Calculated properties

## trigonal CsSn$_6$Te$_8$ (space group No. 147), (02$\bar{2}$1) slab
r2SCAN+rVV10 results
remark: perhaps lowered by a distortion
surface energy: 0.31 J/m²

## monoclinic S$_2$TeZn$_3$ (space group No. 9)
r2SCAN results
bulk modulus B: 66 GPa